Computed values

anatase-type SnO2 by DFT-PBEsol -> calculated Eg (direct) 1.806 eV; vs measured: SnO2 (tetragonal, P42/mnm): band gap 3.6 eV
LaNbO4 [#26] by DFT-r2SCAN -> electron effective mass 1.88 m_0
Al2PSb [R3m], at 2 GPa by DFT-PBE -> volume 24.6 Å³/atom
Ge2SSe, sheet by DFT-PBE -> calculated Eg (direct) 1.120 eV
PdNiZn2 [#123], +1.6% uniaxial strain along [110], other dimensions held by DFT-PBE -> electronic DOS in a window of about ±0.2 eV centered on the Fermi energy 0.414 states/eV per atom, ⟨vF⟩ 5.849 10⁵ m/s, E_strain 2.114 meV/atom, uniaxial stress σ (positive in tension) 3.538 GPa
Fe2Co3Ni3 [#99], +3% biaxial strain in the (001) plane by RPBE -> electronic DOS in a window of about ±0.2 eV centered on the Fermi energy 0.738 states/eV per atom, spin polarization ratio near the Fermi energy -57.44 %, largest atomic spin magnetic moment 2.712 Bohr magnetons
Mg2SnSiO6 [R3], -1.5% uniaxial strain along [0001] by MACE-MPA-0 (machine-learned potential) -> E_strain 1.761 meV/atom, uniaxial stress σ (positive in tension) -3.690 GPa
TiGaSb [#43] by DFT (LDA) -> volume 17.7 Å³/atom
Ba3Sr3Sn2S2 [#115] by DFT-PBE -> volume 40.1 Å³/atom
InGaAl3N5 [#160], -2% biaxial strain in the (0001) plane by DFT-r2SCAN -> electron effective mass 0.28 m_0
GaAlNAs [#156], +1% biaxial strain in the (0001) plane by DFT-PBEsol -> softest optical mode frequency at q = 0 (negative if unstable) 83.05 1/cm
V3Pb [#194] by DFT-PBEsol -> electronic DOS in a window of about ±0.2 eV centered on the Fermi energy 1.345 states/eV per atom